Calculated properties

crystal, case, method, remark, result
ScF3(100) at its fivefold site, "ligand transfer F* + CCl4 → Cl* + CFCl3, which hands Cl to a top Sc atom (originally bonded to 5 F), 1.62 nm² cell", r2SCAN+rVV10, not checked against measurements, "pre-reaction adsorption energy, negative for a bound state -0.70 eV; reaction energy from the separated reactants to the separated products -0.22 eV; reaction energy from the separated reactants to the adsorbed products, before desorption -0.48 eV; product desorption energy 0.26 eV"
α-cristobalite SiO2(101) with 4.9 single silanols per nm², "reaction O-Si(OEt)3* + H2 → O-SiH(OEt)2* + EtOH (co-reactant's ligand exchange; following O-H* + Si(OEt)4 → O-Si(OEt)3* + EtOH; the grafted Si is bonded to one O of the surface), 1.63 nm² cell", rev-vdW-DF2//r2SCAN+rVV10, not checked against measurements, adsorption energy prior to reaction (negative values indicate binding) -0.06 eV; reaction energy from separated reactants to separated products 1.25 eV; reaction energy from isolated reactants to adsorbed products (before desorption) 0.77 eV; desorption energy of the gas-phase product 0.48 eV
"Si₀.₅Ge₀.₅(100)-(2×1), with one H on each dimer atom", "etch step H2O2(g) → H2O (near the surface, with no covalent bond to it) + O (on the site's own Ge and its neighbour Si), with the surface's Ge-Si (the named bond) parted (the first reaction of H2O2 near the Ge-Si dimer bond of (*Si)2(*SiH)GeH), near the site: one Si atom starts bonded to H at 1.49, Ge at 2.38, Ge at 2.39, Ge at 2.44 Å, 1.22 nm² cell", r2SCAN+rVV10, not checked against measurements; one random arrangement of the alloy, "pre-reaction adsorption energy, negative for a bound state -0.26 eV; energy of reaction, separated reactants to product -4.75 eV"
bare α-Al2O3(0001), "reaction Ta(NtBu)(NEt2)3 → Ta(NtBu)(NEt2)2* + NEt2* (dissociative adsorption), periodic cell with a 1.37 nm² cross section", RPBE//r2SCAN+rVV10, not checked against measurements, "adsorption energy prior to reaction (negative values indicate binding) -0.32 eV; final-state energy referenced to the separated reactants 0.30 eV; reaction energy referenced to the separated reactants, for the most favourable site found -0.34 eV"
(2×1)-reconstructed Ge(100) surface with each dimer atom capped by a single H, "etch step (*Ge)2(*GeH)GeI + HI(g) → (*Ge)2GeI2 + *GeH2 (HI breaking the Ge-Ge dimer bond), periodic slab with a lateral area of 1.28 nm²", rev-vdW-DF2//r2SCAN+rVV10, not checked against measurements, pre-reaction adsorption energy (negative = favorable) -0.24 eV; relative energy of the product (separated reactants = 0) -0.26 eV
hydroxylated monoclinic ZrO₂(001) surface bearing 7.5 bridging OH per nm², "reaction O-H* + TaCl5 → O-TaCl4* + HCl (first ligand exchange), periodic cell with a 1.07 nm² cross section", r2SCAN+rVV10, not checked against measurements, adsorption energy prior to reaction (negative values indicate binding) -2.30 eV; reaction energy from separated reactants to separated products -0.83 eV; E_rxn at the preferred site among those considered (non-interacting reactants to non-interacting products) -1.98 eV; reaction energy from isolated reactants to adsorbed products (before desorption) -1.22 eV; desorption energy of the gas-phase product 0.39 eV
β-Si₃N₄(0001) surface with 6.0 NH₂/nm² and 6.0 NH/nm², "reaction N-H* + Sb(OEt)3 → N-Sb(OEt)2* + EtOH (first ligand exchange), 1.50 nm² slab cell", ωB97M-V//r2SCAN+rVV10 with a CCSD(T) cluster correction, not checked against measurements, "adsorption energy prior to reaction, negative for binding -1.05 eV; reaction energy from separated reactants to separated products -0.37 eV; reaction energy from separated reactants to adsorbed products, before desorption -0.96 eV; desorption energy of the gaseous product 0.59 eV"
"NH₂-functionalized Si(100)-(2×1) with one NH₂/H pair on each dimer, identically oriented throughout the row", "reaction N-H* + Ti(NMe2)4 → N-Ti(NMe2)3* + HNMe2 (first ligand exchange), periodic cell with a 1.18 nm² cross section", r2SCAN+rVV10, not checked against measurements, adsorption energy prior to reaction (negative values indicate binding) -0.73 eV; reaction energy from separated reactants to separated products -0.55 eV; reaction energy from isolated reactants to adsorbed products (before desorption) -0.67 eV; desorption energy of the gas-phase product 0.12 eV
"bare WC(0001), ending in W", "etch step CHF3(g) → CHF2 (on 3 W) + F (on 3 W) (CHF3 breaking its C-F bond), 0.88 nm² cell", RPBE//r2SCAN+rVV10, not checked against measurements, "pre-reaction adsorption energy, negative for a bound state 0.23 eV; energy of reaction, separated reactants to product -0.60 eV"
amorphous HfF4, "ligand transfer F* + SiCl3(CH3) → Cl* + SiFCl2(CH3), which hands Cl to a top Hf atom (originally bonded to 6 F), 1.39 nm² cell", HSE06-D3(BJ)//r2SCAN+rVV10, not checked against measurements; one site of one small amorphous model, "pre-reaction adsorption energy, negative for a bound state -0.63 eV; reaction energy from the separated reactants to the separated products -0.32 eV; reaction energy from the separated reactants to the adsorbed products, before desorption -0.87 eV; product desorption energy 0.55 eV"
clean (11-20)-oriented GaN surface, "reaction Mg(C5H5)2(g) → MgC5H5* + C5H5* (dissociative adsorption; MgC5H5 goes to the Ga atom and C5H5 to the N atom) at two top atoms that face each other across a trough (bare Ga and bare N), 1.14 nm² slab cell", ωB97M-V//r2SCAN+rVV10, not checked against measurements, "adsorption energy prior to reaction, negative for binding -1.98 eV"
fluorinated (10-10) facet of wurtzite-phase ZnO carrying 11.9 F per square nanometre, "ligand transfer F* + Al(NMe2)3 → NMe2* + AlF(NMe2)2, which hands NMe2 to a top Zn atom (originally bonded to 4 F and 1 O), lateral cell area of 1.34 nm²", HSE06-D3(BJ)//r2SCAN+rVV10, "not checked against measurements; its electronic state is in doubt; the surface is metastable, as it has a lower form", "pre-reaction adsorption energy, negative for a bound state -2.15 eV; reaction energy from the separated reactants to the adsorbed products, before desorption -2.44 eV; product desorption energy 1.36 eV"
clean (10-10)-oriented AlN surface, "reaction GeH4(g) → GeH3* + H* (dissociative adsorption; GeH3 goes to the Al atom and H to the N atom) at two top atoms that face each other across a trough (bare Al and bare N), 1.23 nm² slab cell", RPBE//r2SCAN+rVV10, not checked against measurements, "adsorption energy prior to reaction, negative for binding -0.07 eV; product energy referenced to the separated reactants -1.37 eV"
"hydroxylated monoclinic-phase HfO₂ (-111), OH site density 2.3 per nm² terminal plus 2.3 per nm² bridging", "reaction O-Ta(NtBu)(NEt2)2* + H2O → O-Ta(NtBu)(NEt2)(OH)* + HNEt2 (co-reactant's ligand exchange; following O-H* + Ta(NtBu)(NEt2)3 → O-Ta(NtBu)(NEt2)2* + HNEt2; the grafted Ta is bonded to two O of the surface), 1.31 nm² slab cell", RPBE//r2SCAN+rVV10, not checked against measurements, "adsorption energy prior to reaction, negative for binding -0.49 eV; reaction energy from separated reactants to separated products -2.15 eV; energy change from the separated reactants to the separated products, at the energetically preferred site found -2.31 eV; reaction energy from separated reactants to adsorbed products, before desorption -0.76 eV; desorption energy of the gaseous product -1.39 eV"
W(110) clean surface, "reaction AlCl3 → AlCl2* + Cl* (dissociative adsorption), 1.13 nm² slab cell", r2SCAN+rVV10, not checked against measurements, "adsorption energy prior to reaction, negative for binding -2.71 eV; product energy referenced to the separated reactants -2.94 eV; reaction energy for the lowest-energy site found, from separated reactants to product -3.08 eV"
clean InAs(001)-β2(2×4), "reaction Al(CH3)3(g) → Al(CH3)2* + CH3* (dissociative adsorption; Al(CH3)2 goes to the As atom and CH3 to the In atom) at a threefold atom at the trench's edge and the dimer atom that it bears (bare In and bare As), 2.96 nm² cell", rev-vdW-DF2//r2SCAN+rVV10, not checked against measurements, "adsorption energy prior to reaction, negative for binding -0.72 eV; product energy referenced to the separated reactants -0.66 eV"